When an O atom (neighbours Zn at 1.96 Å (which has 3 O), In at 2.02 Å (5 O), In at 2.18 Å (6 O); 3.08 Å from the defect) at an O vacancy holding one H (charge +1; as H on metal; the missing O was bonded to 1 In and 3 Zn; nearest metals Zn at 1.9 Å, Zn at 2.0 Å, In at 2.0 Å, Zn at 2.8 Å and Zn at 3.3 Å) in amorphous InGaZnO₄ is calculated with LAK on r²SCAN geometries (remark: such values missed their lab check; a learned potential made the glass; includes a lasting rearrangement of the glass), the quadrupole coupling C_Q of ¹⁷O is 3.05 MHz and the field-gradient asymmetry η is 0.69.